Calculated properties

crystal	case	theory	remark	transition level above valence band of bixbyite In2O3 (+2/0) [eV]
near-interfacial O_i defect in a heterostructure of a-Al2O3 on bixbyite In2O3(001)	2.7 Å into the amorphous Al2O3 from interface 2, bonded to 1 Al + 1 In + 1 O at charge +2, bonded to 3 Al at charge -2	HISS	one site in one model; not converged with the cell's size; its depth differs with its charge; the same calculation in HSE06 missed its lab check	1.73